DFT results

Task: estimate the r2SCAN+rVV10 on rev-vdW-DF2 geometries result for an ordered monolayer of the phosphonic acid C2H7O3P (R-PO(OH)2 → RPO3H* + ½ H2, R = ethyl) on (111) face of bare rhodium (surface density 4.02 molecules per nm², 1 in each cell) (remark: not checked against measurements).
Answer: reaction energy per molecule (from the uncoated surface and the gas, negative if favourable) -1.91 eV and work function of the uncoated surface 5.25 eV

Task: estimate the rev-vdW-DF2 result for an ordered monolayer of the carboxylic acid C11H5F17O2 (R-COOH → RCOO* + H*, R = 1H,1H,2H,2H-perfluorodecyl, H* on a surface anion) on bare tetragonal SrTiO3(001), TiO2-ended (1.65 molecules per nm², 1 per cell) (remark: not checked against measurements).
Answer: reaction energy per molecule (from the uncoated surface and the gas, negative if favourable) -2.96 eV and reaction energy per area (from the uncoated surface and the gas, negative if favourable) -4.9 eV/nm²

Q: What does r2SCAN+rVV10 on rev-vdW-DF2 geometries give for an ordered monolayer of the phosphonic acid C8H19O3P (R-PO(OH)2 → RPO3H* + ½ H2, R = octyl) on bare Ni(111) (3.85 molecules per nm², 1 per cell) (remark: not checked against measurements)?
A: The reaction energy per molecule (from the uncoated surface and the gas, negative if favourable) is -2.38 eV and the work function of the uncoated surface is 5.00 eV.

Task: estimate the r2SCAN+rVV10 on rev-vdW-DF2 geometries result for an ordered monolayer of the alcohol C12H26O (R-OH → RO* + ½ H2, R = dodecyl) on bare TiN(100) (4.48 molecules per nm², 2 per cell) (remark: not checked against measurements).
Answer: reaction energy per molecule (from the uncoated surface and the gas, negative if favourable) -2.42 eV and work function of the uncoated surface 2.78 eV

Q: What does BEEF-vdW on rev-vdW-DF2 geometries give for an ordered monolayer of the thiol C2H6S (R-SH → RS* + ½ H2, R = ethyl) on (111) face of bare iridium (surface density 4.49 molecules per nm², 2 in each cell) (remark: not checked against measurements; a thicker slab probably binds a little more strongly)?
A: The reaction energy per molecule (from the uncoated surface and the gas, negative if favourable) is -1.36 eV.

Q: What does r2SCAN+rVV10 on rev-vdW-DF2 geometries give for an ordered monolayer of the carboxylic acid C13H26O2 (R-COOH → RCOO* + ½ H2, R = dodecyl) on adsorbate-free RuAl(110) (surface density 5.32 molecules per nm², 2 in each cell) (remark: not checked against measurements; r2SCAN+rVV10's magnetism here may be an artefact)?
A: The reaction energy per molecule (from the uncoated surface and the gas, negative if favourable) is -2.41 eV and the work function of the uncoated surface is 4.81 eV.

Q: What does rev-vdW-DF2 give for an ordered monolayer of the carboxylic acid C7H5F9O2 (R-COOH → RCOO* + H*, R = 1H,1H,2H,2H-perfluorohexyl, H* on a surface anion) on bare (0001) surface of α-Al2O3 (surface density 2.56 molecules per nm², 1 in each cell) (remark: not checked against measurements; includes a rearrangement of the surface)?
A: The reaction energy per molecule (from the uncoated surface and the gas, negative if favourable) is -2.65 eV and the reaction energy per area (from the uncoated surface and the gas, negative if favourable) is -6.8 eV/nm².

Q: What does r2SCAN+rVV10 on rev-vdW-DF2 geometries give for an ordered monolayer of the carboxylic acid C13H10O2 (R-COOH → RCOO* + ½ H2, R = biphenyl-4-yl) on bare Ta(110) (5.21 molecules per nm², 2 per cell) (remark: not checked against measurements; a carboxylate has bent over, and binds through its carbon too)?
A: The reaction energy per molecule (from the uncoated surface and the gas, negative if favourable) is -3.81 eV.